amorphous InGaZnO4 (cooled at 3 K/ps), In atom (bonded to 5 O at 2.08 to 2.24 Å), defect-free, quenched sample 1
functional: HSE06 on r²SCAN geometries
remark: such values missed their lab check, which had only other elements; a learned potential made the glass
¹¹⁵In NMR quadrupolar coupling parameter C_Q: 425 MHz